DFT results

r2SCAN+DMFT at 600 K with a fixed double counting predicts that Ti3Te2 (space group I4/mmm) has a magnetic ions' share of the states at the poorer edge of the gap by DMFT, taken as 0 if there is no gap or a wide band sets it of 0.00 %.

r²SCAN gives AuAlWO6 (space group Pc) a volume of 10.9 Å³ per atom.

r2SCAN+rVV10 gives Gd2SnO4 (space group P21/m) a volume of 17.2 Å³ per atom.

r²SCAN gives V3Fe5Zn2 (space group P4/mmm) (remark: the magnetic order is undecided) a net moment of 0.90 μB per atom.

r2SCAN+U gives LiFeP2O7 (space group C2) an energy of formation of -2.26 eV per atom.

r²SCAN gives ScGe3N5 (space group I4/m) a volume of 13.4 Å³ per atom.

r²SCAN predicts that SrPtSe2 (space group C2/m) has a density of 6.76 g/cm³, an energy above competing phases of 161 meV/atom and a cohesive energy of 4.36 eV/atom.

HSE predicts that KNaBa2CrRu2TaO12 (space group Cmme) has a theoretical band gap of 0.44 eV.

r²SCAN predicts that Ti2CrMn2C2 (space group I4/mmm) has a volume of 11.8 Å³ per atom.

G0W0 from r2SCAN, before the exciton predicts that Rb3YNb2O8 (space group P-3m1) has a theoretical band gap by G0W0, before the exciton of 6.89 eV.

r²SCAN predicts that a Ca2AlOsO6(112) slab (space group P21/c) has an ionization potential of 4.85 eV.

GGA-PBEsol predicts that In7Ge3 (space group P-3) has a density of 6.82 g/cm³ and a states at Fermi level of 0.34 per eV per atom.

r2SCAN+U gives Ba2CuSbO6 (space group Fm-3m) a shear modulus of 78 GPa and a Young's modulus of 196 GPa.

HSEsol gives Cs3Sm7Te12 (space group Pmn21) (remark: 4f levels left out) a theoretical band gap of 1.29 eV.

r²SCAN gives SrTiO2(TeO3) (space group P21) a theoretical band gap of 3.00 eV.

r2SCAN+rVV10 predicts that Pd2SnBi2 (space group Pnma) has a density of 10.69 g/cm³, an energy above competing phases of 45 meV/atom, a cohesive energy of 3.79 eV/atom and a states at Fermi level of 0.41 per eV per atom.